First-principles data

crystal; space group; system; method; remark; result
Ti2Pd3Ag; P4mm, no. 99; -; rev-vdW-DF2; -; density of states within about 0.2 eV of the Fermi energy 0.449 states/eV per atom
2H-NbSe2; -; applied [1-100]–[0001] shear of +1.5%; r2SCAN+D3(BJ); without LO-TO splitting; highest optical phonon frequency at Γ 301 cm^-1
In6As5Sb; P3m1, no. 156; -; PET-MAD-S 1.6 (machine-learned potential); -; "elastic tensor component C44 21.14 GPa; ν_H 0.298; empirical Vickers hardness estimate 3.801 GPa; longitudinal acoustic velocity (polycrystalline average) 3.964 km/s; polycrystalline transverse sound velocity 2.125 km/s; Debye temperature from elastic constants 228.9 K"
SrLa2O4; Cmcm, no. 63; -; GGA-PBEsol; -; volume per atom 17.0 Å³/atom